Crystal	Case	Functional	Remark	ε(+1/-1) − E_VBM, 4H-SiC [eV]
interstitial hydrogen near the interfaces of SiO2 on the polar basal faces of 4H-SiC	1.0 Å into the 4H-SiC from interface 1, the Si face, (0001), of 4H-SiC against SiO2, bonded to 1 C + 1 Si at charge +1, bonded to 3 Si at charge -1	TASK	one site in one model; its depth differs with its charge; the same calculation in HSE06 missed its lab check	1.59